Calculated properties

We ran HSE06 on a N atom occupying an O lattice site in baddeleyite (zirconium dioxide) (lowest-energy structure taken separately for each charge) (remark: the supercell may bias an open shell's anisotropy; not checked against measurements) and found that its lowest of the three principal elastic dipole components, charge +4, Fermi level pinned to the VBM (positive = lattice dilation) is 2.5 eV, its intermediate principal value of the elastic dipole tensor (positive = expansive) for charge state +4, Fermi level at the VBM is 10.8 eV and its highest elastic dipole principal value for the defect with charge +4, Fermi level at the top of the valence band (expansion positive) is 19.6 eV.
We ran PBEsol on interstitial P in monoclinic hafnia (lowest-energy structure on the migration pathway) (remark: not checked against measurements) and found that its lowest of the three principal elastic dipole components, charge -1, Fermi level pinned to the VBM (positive = lattice dilation) is 5.2 eV, its intermediate principal value of the elastic dipole tensor (positive = expansive) for charge state -1, Fermi level at the VBM is 14.4 eV and its highest elastic dipole principal value for the defect with charge -1, Fermi level at the top of the valence band (expansion positive) is 23.8 eV.
When interstitial H adjacent to the O self-interstitial in hexagonal lanthana (P-3m1, #164) (lowest-energy structure taken separately for each charge) is calculated with DD-r²SCAN (remark: the same atoms are lower as another defect; the pair may not be bound; the supercell may bias an open shell's anisotropy; not checked against measurements), the lowest of the three principal elastic dipole components, charge +2, Fermi level pinned to the VBM (positive = lattice dilation) is 14.8 eV, the intermediate principal value of the elastic dipole tensor (positive = expansive) for charge state +2, Fermi level at the VBM is 17.3 eV and the highest elastic dipole principal value for the defect with charge +2, Fermi level at the top of the valence band (expansion positive) is 20.7 eV.
When a Cr atom occupying a Ga lattice site in IGZO (InGaZnO4) (P2/m, #10) (cation-ordered structure, lowest-energy configuration for each charge state) is calculated with r2SCAN (remark: the supercell may bias an open shell's anisotropy; not checked against measurements), the algebraically smallest eigenvalue of P_ij, the elastic dipole tensor, in the 0 charge state (positive if the crystal expands) is -0.6 eV, the middle principal value of the elastic dipole tensor P_ij at q = 0 (positive = expands the crystal) is 0.0 eV and the largest eigenvalue of the defect force-dipole tensor at charge 0 (positive when the defect expands the lattice) is 4.2 eV.
When a vacancy adjacent to a vacancy in carbon (C) (Fd-3m, #227) (lowest-energy structure taken separately for each charge) is calculated with HSE06 (remark: the spin is unsure), the algebraically smallest eigenvalue of P_ij, the elastic dipole tensor, in the 0 charge state (positive if the crystal expands) is -13.8 eV, the middle principal value of the elastic dipole tensor P_ij at q = 0 (positive = expands the crystal) is 2.9 eV and the largest eigenvalue of the defect force-dipole tensor at charge 0 (positive when the defect expands the lattice) is 9.9 eV.
We ran DD-r²SCAN on interstitial Si in α-quartz SiO2 (P3221) (in its lowest form at each charge) (remark: not checked against measurements) and found that its lowest of the three principal elastic dipole components, charge +2, Fermi level pinned to the VBM (positive = lattice dilation) is -1.3 eV, its intermediate principal value of the elastic dipole tensor (positive = expansive) for charge state +2, Fermi level at the VBM is 4.0 eV and its highest elastic dipole principal value for the defect with charge +2, Fermi level at the top of the valence band (expansion positive) is 12.1 eV.
When a vacancy of Ge next to interstitial H in rutile GeO2 (P42/mnm) (in its lowest form at each charge) is calculated with DD-r²SCAN (remark: the supercell may bias an open shell's anisotropy; not checked against measurements), the lowest of the three principal elastic dipole components, charge -2, Fermi level pinned to the VBM (positive = lattice dilation) is 0.6 eV, the intermediate principal value of the elastic dipole tensor (positive = expansive) for charge state -2, Fermi level at the VBM is 9.9 eV and the highest elastic dipole principal value for the defect with charge -2, Fermi level at the top of the valence band (expansion positive) is 14.6 eV.
We ran DD-r²SCAN on B on Al's site next to Ge on Al's site in wurtzite AlN (P63mc) (in its lowest form at each charge) (remark: not checked against measurements) and found that its lowest of the three principal elastic dipole components, charge +1, Fermi level pinned to the VBM (positive = lattice dilation) is -18.0 eV, its intermediate principal value of the elastic dipole tensor (positive = expansive) for charge state +1, Fermi level at the VBM is -16.7 eV and its highest elastic dipole principal value for the defect with charge +1, Fermi level at the top of the valence band (expansion positive) is -6.4 eV.